compound; symmetry; case; functional; n(589 nm) with excitonic effects
orthorhombic AlB2N3; Imm2; at 5 GPa; HSE06+BSE; 2.177